First-principles data

r2SCAN gives LiNb2O3(OH) (space group P21/m, No. 11) a magnetization M of 0.00 μB per atom.
r2SCAN predicts that ZrRuPo (space group F-43m) has a magnetization M of 0.00 μB per atom.
r2SCAN gives Pd2SbAs2P (space group Pca21) a magnetization M of 0.00 μB per atom.
r2SCAN+rVV10 gives thallium gallium ditelluride (space group C2/c, No. 15) a magnetization M of 0.00 μB per atom.
r2SCAN+U predicts that Ba3NiTa2O9 (space group P-3m1) has a magnetization M of 0.00 μB per atom.
r2SCAN+rVV10 predicts that Ag15GaRhSn7Se8S16 (space group P1) has a magnetization M of 0.00 μB per atom.
r2SCAN gives Cu4Au4Te (space group P4/nmm) a magnetization M of 0.00 μB per atom.
vdW-DF3-opt2 gives orthorhombic cupric telluride a magnetization M of 0.00 μB per atom.
r2SCAN+rVV10 gives AgIn3TeSe4 (space group P1, No. 1) a magnetization M of 0.00 μB per atom.
r2SCAN+D4 gives Lu2YC (space group P-3m1, No. 164) (remark: the magnetic order is undecided) a magnetization M of 0.06 μB per atom.
r2SCAN predicts that Cs3Nb8O12 (space group I4/mmm) (remark: the magnetic order is undecided) has a magnetization M of 0.02 μB per atom.
r2SCAN0 predicts that CaTeF6 (space group Fm-3m, No. 225) has a magnetization M of 0.00 μB per atom.